Computed values

* AlN(10-10) with Al-NH<sub>2</sub> and N-H surface groups, one on each top Al and N atom, reaction N-H* + N-Ta(NH2)4* → (N)2Ta(NH2)3* + NH3 (condensation; following N-H* + TaCl5 → N-TaCl4* + HCl and then N-TaCl4* + NH3 → N-TaCl3(NH2)* + HCl and then N-TaCl3(NH2)* + NH3 → N-TaCl2(NH2)2* + HCl and then N-TaCl2(NH2)2* + NH3 → N-TaCl(NH2)3* + HCl and then N-TaCl(NH2)3* + NH3 → N-Ta(NH2)4* + HCl; the grafted Ta is bonded to one N of the surface), surface supercell of 0.93 nm²: rev-vdW-DF2//r²SCAN+rVV10 (remark: not checked against measurements; a surface group had already gained or lost an atom, unlike in the equation; the starting fragment isn't quite the equation's) desorption energy of the gaseous product 0.90 eV